Tin on the antimony site (Sn_Sb) (site 2 of 2) in a sheet of InBi3Sb2Te9 (1 in 4) was studied in SCAN+rVV10 (remark: doubtful), where its work function equals 5.17 eV. BSe (boron monoselenide) [No. 164] was studied in HSE06+D3, where its mean electron effective mass equals 0.35 electron masses.